First-principles data

Q: What does PET-MAD-S 1.6 (machine-learned potential) give for RuSi11Ti6 (space group P1, no. 1) (well-separated dopants)?
A: The E(pair) − E(isolated defects) is -0.335 eV.

Q: What does LDA give for Cd4Cs7KPb4 (space group Cm, no. 8) (two dopants in close proximity) (remark: doubtful: it includes the strain energy of another functional's geometry)?
A: The E(pair) − E(isolated defects) is 0.043 eV.